First-principles data

Y6Ag5Sb [Immm] by r²SCAN → distance between the nearest yttrium and silver atoms 3.02 angstrom, distance between the nearest yttrium and antimony atoms 3.17 angstrom
Fe7Al12 [P-1, triclinic] by r²SCAN → distance between the nearest iron and aluminum atoms 2.44 angstrom
TlAlSiO4 [Pnma, orthorhombic] by r²SCAN → distance between the nearest silicon and oxygen atoms 1.59 angstrom, distance between the nearest aluminum and oxygen atoms 1.71 angstrom, distance between the nearest thallium and oxygen atoms 2.81 angstrom
Y12Fe6Zn [Im-3, cubic] by r²SCAN → nearest-neighbour spacing d(Fe–Fe) 2.19 angstrom, distance between the nearest yttrium and iron atoms 2.78 angstrom, distance between the nearest yttrium and zinc atoms 3.44 angstrom
CrRhPd2 [P4/mmm, tetragonal] by r²SCAN → distance between the nearest chromium and palladium atoms 2.73 angstrom, distance between the nearest rhodium and palladium atoms 2.73 angstrom
C2H3KN8O2 [P-1, triclinic] by r²SCAN+rVV10 → distance between the nearest nitrogen and hydrogen atoms 1.01 angstrom, distance between the nearest oxygen and nitrogen atoms 1.25 angstrom, distance between the nearest carbon and nitrogen atoms 1.31 angstrom, nearest-neighbour spacing d(N–N) 1.31 angstrom, distance between the nearest potassium and oxygen atoms 2.72 angstrom
La12YIn3 [P4/mmm] by r²SCAN → distance between the nearest lanthanum and indium atoms 3.58 angstrom, nearest-neighbour spacing d(La–La) 3.60 angstrom, distance between the nearest lanthanum and yttrium atoms 3.63 angstrom
Fe2CoNi8 [C2/m, monoclinic] by r²SCAN → distance between the nearest cobalt and nickel atoms 2.44 angstrom, distance between the nearest iron and nickel atoms 2.45 angstrom, nearest-neighbour spacing d(Ni–Ni) 2.46 angstrom
KTl2V3F12 [R-3m] by r²SCAN+U → distance between the nearest vanadium and fluorine atoms 1.89 angstrom, distance between the nearest thallium and fluorine atoms 2.59 angstrom, distance between the nearest potassium and fluorine atoms 2.70 angstrom
Zr2Ni9Ga [P4/mmm, tetragonal] by r²SCAN → distance between the nearest nickel and gallium atoms 2.48 angstrom, nearest-neighbour spacing d(Ni–Ni) 2.48 angstrom, distance between the nearest zirconium and nickel atoms 2.60 angstrom
RuRh2Pt3 [P21/m, monoclinic] by r²SCAN → distance between the nearest rhodium and platinum atoms 2.67 angstrom, nearest-neighbour spacing d(Rh–Rh) 2.67 angstrom, distance between the nearest ruthenium and rhodium atoms 2.67 angstrom, distance between the nearest ruthenium and platinum atoms 2.70 angstrom
YbP5 [P21/m, monoclinic] by r²SCAN → nearest-neighbour spacing d(P–P) 2.17 angstrom, distance between the nearest ytterbium and phosphorus atoms 2.91 angstrom
RuTa3S8 [Imm2, orthorhombic] by r²SCAN+rVV10 → distance between the nearest ruthenium and sulfur atoms 2.39 angstrom, distance between the nearest tantalum and sulfur atoms 2.44 angstrom
Ag5Au6Zn [Cmmm, orthorhombic] by r²SCAN → distance between the nearest gold and zinc atoms 2.83 angstrom, distance between the nearest silver and gold atoms 2.84 angstrom, nearest-neighbour spacing d(Ag–Ag) 2.89 angstrom
Na4Pt3RhO8 [C2/m, monoclinic] by r²SCAN → distance between the nearest platinum and oxygen atoms 2.02 angstrom, distance between the nearest rhodium and oxygen atoms 2.02 angstrom, distance between the nearest sodium and oxygen atoms 2.25 angstrom
Ca2Pd4SbAs3 [P-4m2, tetragonal] by r²SCAN → distance between the nearest palladium and arsenic atoms 2.43 angstrom, distance between the nearest palladium and antimony atoms 2.64 angstrom, distance between the nearest calcium and arsenic atoms 3.25 angstrom
Li3Fe4CrO8 [C2/m] by r²SCAN+U → distance between the nearest chromium and oxygen atoms 2.02 angstrom, distance between the nearest iron and oxygen atoms 2.04 angstrom, distance between the nearest lithium and oxygen atoms 2.14 angstrom
Y2CuAu4Ga3 [P-4m2] by r²SCAN → distance between the nearest gold and gallium atoms 2.45 angstrom, distance between the nearest copper and gold atoms 2.55 angstrom, distance between the nearest yttrium and gold atoms 3.25 angstrom
SmCoSb2 [P4/nmm, tetragonal] by r²SCAN → distance between the nearest cobalt and antimony atoms 2.55 angstrom, nearest-neighbour spacing d(Sb–Sb) 3.08 angstrom, distance between the nearest samarium and cobalt atoms 3.18 angstrom
KAcAu2As2 [P-3m1, trigonal] by r²SCAN+rVV10 → distance between the nearest gold and arsenic atoms 2.60 angstrom, distance between the nearest actinium and arsenic atoms 3.30 angstrom, distance between the nearest potassium and gold atoms 3.49 angstrom
Zr3PdC [Cmcm] by r²SCAN → distance between the nearest zirconium and carbon atoms 2.30 angstrom, distance between the nearest zirconium and palladium atoms 2.80 angstrom
Be(NH3)2Cl2 [P21/c, monoclinic] by r²SCAN+rVV10 → distance between the nearest nitrogen and hydrogen atoms 1.02 angstrom, distance between the nearest beryllium and nitrogen atoms 1.71 angstrom, distance between the nearest beryllium and chlorine atoms 2.03 angstrom
RhZr3S6 [R-3] by r²SCAN → distance between the nearest rhodium and sulfur atoms 2.47 angstrom, distance between the nearest zirconium and sulfur atoms 2.55 angstrom
Pd2AgAu8 [C2/m] by r²SCAN → distance between the nearest palladium and gold atoms 2.83 angstrom, distance between the nearest silver and gold atoms 2.88 angstrom
LiCaCoH6 [F-43m, cubic] by r²SCAN → distance between the nearest cobalt and hydrogen atoms 1.53 angstrom, distance between the nearest calcium and hydrogen atoms 2.39 angstrom, distance between the nearest lithium and hydrogen atoms 2.39 angstrom
FrSbBrF3 [P-1, triclinic] by r²SCAN → distance between the nearest antimony and fluorine atoms 1.95 angstrom, distance between the nearest antimony and bromine atoms 3.07 angstrom, distance between the nearest francium and fluorine atoms 3.08 angstrom
AlH2Cl3 [Cmcm, orthorhombic] by r²SCAN+rVV10 → nearest-neighbour spacing d(H–H) 0.75 angstrom, distance between the nearest aluminum and chlorine atoms 2.10 angstrom
C10H6Br2O [P212121, orthorhombic] by r²SCAN+rVV10 → distance between the nearest hydrogen and oxygen atoms 0.98 angstrom, distance between the nearest carbon and hydrogen atoms 1.08 angstrom, distance between the nearest carbon and oxygen atoms 1.35 angstrom, nearest-neighbour spacing d(C–C) 1.37 angstrom, distance between the nearest carbon and bromine atoms 1.89 angstrom
HfNbAl [Imma, orthorhombic] by r²SCAN → nearest-neighbour spacing d(Nb–Nb) 2.65 angstrom, nearest-neighbour spacing d(Al–Al) 2.69 angstrom, distance between the nearest hafnium and aluminum atoms 3.12 angstrom
Ni3Ge [Fm-3m, cubic] by r²SCAN → distance between the nearest nickel and germanium atoms 2.43 angstrom, nearest-neighbour spacing d(Ni–Ni) 2.43 angstrom
TlFeBr5 [P-1, triclinic] by r²SCAN+U+rVV10 → distance between the nearest iron and bromine atoms 2.32 angstrom, distance between the nearest thallium and bromine atoms 2.52 angstrom
RbCrSnS4 [Pm, monoclinic] by r²SCAN+rVV10 → distance between the nearest chromium and sulfur atoms 2.43 angstrom, distance between the nearest tin and sulfur atoms 2.53 angstrom, distance between the nearest rubidium and sulfur atoms 3.28 angstrom